r2SCAN meta-GGA predicts that monoclinic Na5AgGe2S7 (space group C2/c) has a bulk-to-shear modulus ratio of 2.07, a longitudinal sound velocity vL of 4.10 km s⁻¹, a transverse wave speed cT of 2.22 km s⁻¹, a mean sound velocity vm of 2.48 km s⁻¹, a Debye temperature TD of 262 K and a minimal lattice thermal conductivity (k_min) of 0.60 W m⁻¹ K⁻¹.
r2SCAN meta-GGA gives tetragonal MgPtCuZn (space group I-4m2) (remark: metallic, and in good metals electrons carry most of the heat) a bulk-to-shear modulus ratio of 3.14, a longitudinal sound velocity vL of 4.29 km s⁻¹, a transverse wave speed cT of 2.03 km s⁻¹, a mean sound velocity vm of 2.28 km s⁻¹, a Debye temperature TD of 281 K and a minimal lattice thermal conductivity (k_min) of 0.79 W m⁻¹ K⁻¹.
r2SCAN meta-GGA gives MgPt2In (space group Pmm2) an average Bader volume per Mg atom of 5.4 Å³, an average Bader volume per Pt atom of 23.5 Å³ and an average Bader volume per In atom of 14.4 Å³.
r2SCAN meta-GGA gives orthorhombic Ca3Rh2Sn7 (space group Cmmm) a formation energy of -0.55 eV/atom.
r2SCAN meta-GGA predicts that tetragonal Sc5Pd2Au (space group I4/mcm) has a μ0M of 0.037 T and an electron spin polarisation at εF of 6 %.
r2SCAN+U gives triclinic MgSc2VO6 (space group P1) an average vanadium spin moment with its induced spin polarisation included of 1 Bohr magnetons.
r2SCAN meta-GGA predicts that orthorhombic SrMnOS (space group Cmc2_1) has a 3d orbital population per Mn atom (occupied states) of 5.3, an occupied Mn 3d band center relative to the valence band maximum of -1.85 eV, a 2p orbital population per O atom (occupied states) of 5.3, an occupied O 2p band center relative to the valence band maximum of -3.27 eV, a 3p orbital population per S atom (occupied states) of 5.3 and an occupied S 3p band center relative to the valence band maximum of -2.58 eV.
r2SCAN meta-GGA predicts that tetragonal SrPbBr2F2 (space group P4mm) has an average Bader volume per Sr atom of 17.4 Å³, an average Bader volume per Pb atom of 21.5 Å³, an average Bader volume per Br atom of 33.7 Å³ and an average Bader volume per F atom of 13.5 Å³.